Computed values

| Formula | Space group | Case | Method | Remark | Result |
|---|---|---|---|---|---|
| amorphous Ga-Zn-O with Ga:Zn = 1:5 | - | O atom (bonded to 1 Ga and 2 Zn at 1.84 to 1.96 Å), defect-free, melt-quenched sample 5 | r2SCAN meta-GGA | such values missed their lab check; a learned potential made the glass | C_Q (e²qQ/h) of ¹⁷O 4.07 MHz; electric field gradient asymmetry parameter 0.30 |
| Mo(110), with half a layer of O in threefold hollows (2×1) | - | surface O atom (bonded to 3 Mo, and to Hf of the adsorbate; 0.1 Å above the adsorbate-free surface's top heavy atom; one of 2 alike) beside intact adsorbed Hf(NEtMe)4, coverage 0.55 per nm² | r2SCAN ΔSCF on r2SCAN+rVV10 geometries | its lab check passed, but had no case like this; at best metastable, as a reacted form is lower | BE(O 1s) relative to the Fermi edge with single-line experimental calibration 530.54 eV |
| otherwise bare Si(001)-2×1 surface with rebonded SB-type steps | - | reaction Br* + H* → HBr(g) (recombinative desorption) at the two atoms of the upper terrace's last dimer (Ge-Br and Ge-H), cell cross-section 4.73 nm² parallel to the surface | RPBE//r2SCAN+rVV10 | r2SCAN+rVV10 missed its lab check on barriers; a structure isn't fully relaxed; no saddle was found; the steps were kept buckled, though a level form with spins is lower in some methods | ΔE‡ 1.48 eV |
| amorphous HfO₂ bearing 6.7 fluorine atoms per square nanometer | - | F atom (bonded to C, and to Hf of the surface) of intact adsorbed CHF3, adsorbate coverage of 0.84 per nm² | r2SCAN ΔSCF on r2SCAN+rVV10 geometries | not checked against measurements; one small patch, and a learned potential made the glass; the surface is metastable, as it has a lower form | F 1s XPS chemical shift referenced to the F atom bonded to C in the free CHF₃ molecule -0.29 eV; initial-state contribution to the fluorine 1s chemical shift from fluorine bonded to carbon in CHF₃ vapour 1.49 eV; final-state effect on the F 1s core-electron binding energy shift from F bonded to C in gaseous CHF₃ -1.78 eV |
| the reaction Hf(CH3)2Cp2* → Hf(CH2)(CH3)Cp2* + H* on Si-terminated HfSi(210) (axes b < c < a) | - | - | harmonic transition-state theory on r2SCAN+rVV10//rev-vdW-DF2 | the same calculation in rev-vdW-DF2 missed its lab check on barriers | log10 of the rate constant of the forward reaction in s⁻¹ at 200 °C 3.1; log10 of the rate constant of the forward reaction in s⁻¹ at 300 °C 4.8; log10 of the rate constant of the forward reaction in s⁻¹ at 400 °C 6.0; log₁₀(k_−1/s⁻¹), reverse step, per site with θ = 1 for each reacting adsorbate, T = 300 °C 1.9; common logarithm of the reaction probability per molecule striking the surface from the gas at 300 °C -1.4 |
| SiH₃N(CH₃)₂* → SiH₂N(CH₃)₂* + H* step on NiSi(111) with Ni/Si termination and a dmap precoverage of 1.9 nm⁻² | - | 1.54 nm² cell, dmap: 1-dimethylamino-2-propoxide | harmonic transition-state theory on RPBE//rev-vdW-DF2 | the layer has a lower arrangement that the search missed; any barrier to entering the layer is left out; may be too fast, as any rise to the separated fragments isn't counted | log10 of the reactive sticking probability at 300 °C, assuming no blocking by the layer -8.0 |
| Si-H bond of Si(OSiH₃)₂(SiH₃)-H, a model cluster for native silicon oxide, oxidized by aqueous H₂SO₅ | - | cluster + 3 explicit waters, 1 mol dm⁻³ etchant as a preassociated complex, competing non-lowest path, single-step oxidation | ωB97M-V/SMD//B3LYP-D4 | this method missed its lab check | maximum Gibbs energy rise from the reactants or any minimum to a later transition state at 25 °C 130.4 kJ/mol |
| wurtzite beryllium monoxide | P6₃mc | germanium interstitial, at the global minimum of its migration energy profile | r2SCAN meta-GGA | a rival form or path lies close; not checked against measurements | defect relaxation volume for q = 0 25.5 Å^3 |